Task: estimate the r²SCAN+rVV10 result for the band of the bend of OH bonded to Si (mixed with the Si-O stretch of OH bonded to Si; motion of the slab's own bonds; the lower in wavenumber of 2 such; 4 modes per cell) at the reacting site before the step O-MoOCl3* + H2O → O-MoOCl2(OH)* + HCl (earlier: MoOCl4 binds at O-H and loses Cl as HCl) on hydroxylated α-cristobalite SiO2(101) (single silanols, 4.9 OH/nm²) (1.6 nm² cell).
Answer: share of the assigned vibration in the band 61 %